First-principles data

HSE06 on r2SCAN geometries predicts that an In atom (neighbours O at 2.02, 2.11, 2.16 and 2.30 Å; H at 2.37 Å; nearest metal Zn at 2.80 Å; 2.32 Å from the defect) at an O vacancy holding one H (charge 0; as H on metal; the missing O was bonded to 3 In; nearest metals In at 2.2 Å, In at 2.3 Å, In at 2.4 Å, Zn at 3.2 Å and In at 3.7 Å) in a-InGaZnO<sub>4</sub> at a low density of 4.75 g/cm³ (remark: not checked against measurements; a learned potential made the glass; it may ionize in a larger cell; this method's Ga and In couplings were 30 to 70% too small in two measured radicals; the isotropic part lacks core polarization; this form is never the stable one in HSE06) has an isotropic ¹¹⁵In hyperfine coupling of 560 MHz, a principal ¹¹⁵In hyperfine value (smallest in size) of 511 MHz, a principal ¹¹⁵In hyperfine value (middle in size) of 520 MHz and a principal ¹¹⁵In hyperfine value (largest in size) of 649 MHz.

DFT-HSE06 predicts that the molecular O<sub>2</sub> interstitial defect in amorphous InZnO (In/Zn = 1/3) (at a site beside a void where it rests at charge 0 as a triplet O2 molecule, with O bonded to Zn at 2.45 Å, In at 2.46 Å, and O bonded to Zn at 2.34 Å, Fermi level at the conduction band minimum, against O2 gas) (remark: a learned potential made the glass; not checked against measurements, and a related check on crystals missed; without dispersion; one site in one model) has a formation energy (charge -1) of 0.63 eV and a formation energy (charge -2) of 0.33 eV.

RPBE on r2SCAN geometries gives Cd diffusion by exchange with a vacancy in Al<sub>2</sub>Cu [I4/mcm, no. 140] (on Al's site, paired with a vacancy of Al) (remark: not checked against measurements; an upper bound; activation energies built on it missed their lab check) a migration barrier (along [001]) of 0.93 eV, a upper bound on the migration barrier (within the (110) plane) of 0.97 eV, a upper bound on the migration barrier (in all three dimensions) of 1.20 eV and a top of the highest hop in which the guest moves (above the lowest guest-vacancy pair) of 0.82 eV.

harmonic transition-state theory on RPBE//rev-vdW-DF2 predicts that the reaction Ir(EtCp)(chd)* + O* → Ir(cyclo[CH2CHCHCHCHCH])(EtCp)* + OH* on Ir(100) (chd: 1,3-cyclohexadiene) (remark: an adsorbed state has a lower form, perhaps behind a barrier; a lower path, on which other bonds change too, may exist) has a log10 of the forward rate constant in s⁻¹ (200 °C, per site at unit coverages) of -2.6, a log10 of the forward rate constant in s⁻¹ (300 °C, per site at unit coverages) of 0.0 and a log10 of the forward rate constant in s⁻¹ (400 °C, per site at unit coverages) of 1.8.

optB88-vdW on rev-vdW-DF2 geometries predicts that an ordered monolayer of the sulfonic acid C18H38O3S (R-SO3H → RSO3* + H*, R = octadecyl, H* on a surface anion) on bare wurtzite ZnO(10-10) (remark: not checked against measurements; a small difference, which magnifies errors) has a reaction energy per added molecule (on going from 2.39 to 2.98 per nm², negative if favourable) of -4.9 eV and a reaction energy per added molecule (on going from 2.98 to 3.98 per nm², negative if favourable) of -4.6 eV.

RPBE on r2SCAN geometries predicts that interstitial Fe (Fe<sub>i</sub>) in N<sub>5</sub>Ta<sub>4</sub> [I4/m, no. 87] (remark: not checked against measurements) has a solution energy (against bulk Fe) of 2.21 eV.

DD-PBE0 on HSE06 geometries predicts that Au on Zr's site in monoclinic ZrO2 [P21/c] (charge 0, spin 1/2, about C1 symmetry, nucleus: Zr with 7 O at 2.08 to 2.18 Å, 2.08 Å from the atom with the most spin) (remark: this charge is never the stable one; the isotropic part lacks core polarization) has an axial ⁹¹Zr hyperfine coupling b (A∥ = a + 2b) of -0.47 MHz.

PBEsol ΔSCF on r2SCAN+rVV10 geometries predicts that a surface W atom (bonded to H, O and 10 W, and to O of the adsorbate; 1.1 Å below the adsorbate-free surface's top heavy atom) beside the adsorbed product of the step H2O → OH* + H* (H2O dissociates at a bond to H) on W(110) with one threefold-site O atom per two top-layer W atoms (2×1 periodicity) (coverage 0.88 per nm²) (remark: its lab check passed, but had no case like this; the product may have lower forms) has a core-level W 4f7/2 binding energy (from the Fermi level, calibrated to one measured line) of 31.72 eV and a core-level W 4f7/2 binding-energy shift (relative to the substrate's own line) of 0.33 eV.

RPBE predicts that Zr at the Ru(0001)/TiN(111) coincidence interface with N-terminated TiN (one solute atom per 1.01 nm², matched at 16:13 surface cells, rotated by 13.9°, TiN strained by 0.3% and 0.3%) (remark: the same calculation in r2SCAN missed its lab check; an idealized interface, with no sites tried inside the TiN) has a Rice-Wang change in the work of separation per solute atom (negative if embrittling) (solute on the TiN fracture surface) of -0.75 eV.

PBEsol on HSE06 geometries predicts that the P-Mg pair (P<sub>Si</sub>–Mg<sub>Si</sub>) in 4H-CSi [P6<sub>3</sub>mc, no. 186] (4H polytype, charge 0, spin 1/2, on the quasi-cubic site of Si and the quasi-cubic site of Si, about C1 symmetry, nucleus: P with 4 C at 1.74 to 1.84 Å, part of the defect, 3.79 Å from the atom with the most spin) has a net spin on the atom (in its Voronoi cell) of 0.001 electrons.

DFT-r2SCAN predicts that the F-43m ZnTe host with sodium incorporated at 3.12% of the zinc lattice positions (5.6×10²⁰ cm⁻³) (periodic array of neutral dopants, at the undoped r2SCAN+rVV10 lattice, site symmetry -43m) (remark: not checked against measurements) has a mean nearest-neighbor distance of Na of 2.840 Å, a displacement of Na from the lattice site of 0.00 Å and a mean nearest-neighbor distance of the replaced atom in the undoped host of 2.633 Å.

PBEsol ΔSCF on r2SCAN+rVV10 geometries gives an N atom (in C8H25N4Zr; bonded to 2 C and Zr; one of 3 alike) of reacted Zr(NMe2)4 (turned into C8H25N4Zr (with H from the slab, on O)) on dimerized (100) face of Si<sub>0.5</sub>Ge<sub>0.5</sub>, each dimer carrying OH on its silicon atom and H on its germanium atom, with the OH groups zigzagging from side to side along the row (coverage 0.82 per nm²) (remark: not checked against measurements; one random arrangement of the alloy; other products may be lower) a core-level N 1s binding-energy shift (relative to N bonded to 2 C and Zr in gaseous Zr(NMe2)4) of -0.77 eV.

LAK on r2SCAN geometries predicts that an In atom (with a share of the trapped electrons; neighbours O at 2.17, 2.30, 2.33 and 2.58 Å; nearest metal In at 3.02 Å; 1.56 Å from the defect) at an O vacancy holding one H (charge -1; as H on metal; the missing O was bonded to 2 In and 1 Ga; nearest metals In at 1.6 Å, In at 2.1 Å, Ga at 2.4 Å, Zn at 3.6 Å and In at 3.9 Å) in amorphous In-Ga-Zn oxide (In:Ga:Zn = 10:1:1) (remark: such values missed their lab check, which had only other elements; a learned potential made the glass; it may ionize in a larger cell; metals trap two of the electrons, and in HSE06 such forms are almost never as stable as charge +1; the sign means little, as η is near 1) has a quadrupole coupling C_Q of ¹¹⁵In of -225 MHz and a field-gradient asymmetry η of 0.95.

r2SCAN on HSE06 geometries gives the S-F pair (S<sub>O</sub>–F<sub>O</sub>) in monoclinic HfO<sub>2</sub> (charge 0, spin 1/2, on the O site with 3 Hf at a mean 2.08 Å and the O site with 3 Hf at a mean 2.08 Å, about C1 symmetry, nucleus: Hf with 5 O at 2.12 to 2.20 Å, 1 F at 2.30 Å and 1 S at 2.40 Å, with the most spin) (remark: this charge is never the stable one) a net spin on the atom (in its Voronoi cell) of 0.330 electrons.

LAK on r2SCAN geometries predicts that an O atom (bonded to 3 Ga; 3.27 Å from the defect) at an O vacancy holding one H (charge +1; as H on metal; the missing O was bonded to 3 Ga; nearest metals Ga at 1.6 Å, Ga at 1.9 Å, Ga at 3.0 Å, Ga at 3.2 Å and Ga at 3.6 Å) in amorphous ternary oxide containing gallium and zinc in a mole ratio of 5 to 1 (remark: such values missed their lab check; a learned potential made the glass; includes a lasting rearrangement of the glass) has a quadrupole coupling C_Q of ¹⁷O of 5.02 MHz.

DFT-HSE06 gives a Zn-on-Sn substitution (Zn<sub>Sn</sub>) in tetragonal rutile O<sub>2</sub>Sn (charge -1, spin 1/2, about Cs symmetry, nucleus: O with 2 Sn at 2.13 to 2.16 Å and 1 Zn at 2.28 Å, with the most spin) a net p spin on the atom (in its PAW sphere) of 0.724 electrons.